Calculated properties

Mg3CoAl3Ge2 (P-62m); r2SCAN meta-GGA; modulus of the cobalt nuclear quadrupole coupling e²Qq/h: 49.4 MHz; highest Co NQR frequency: 10.6 MHz; Vzz at the Al nucleus: -1.64 ×10²¹ V/m²; asymmetry parameter η of the Al EFG tensor: 0.84; modulus of the aluminum nuclear quadrupole coupling e²Qq/h: 5.81 MHz; highest Al NQR frequency: 1.58 MHz
NaAlW2O8 (C2/c); r2SCAN meta-GGA; modulus of the aluminum nuclear quadrupole coupling e²Qq/h: 2.14 MHz; highest Al NQR frequency: 0.628 MHz; Vzz at the W nucleus: 13.2 ×10²¹ V/m²; asymmetry parameter η of the W EFG tensor: 0.35
O4RuSb (P2_1/c); r2SCAN meta-GGA; modulus of the antimony nuclear quadrupole coupling e²Qq/h: 108 MHz; highest Sb NQR frequency: 32.1 MHz
rubidium scandium titanium telluride (Rb3Sc2TiTe6) (C2/m); r2SCAN+rVV10; modulus of the titanium nuclear quadrupole coupling e²Qq/h: 43.0 MHz; highest Ti NQR frequency: 9.14 MHz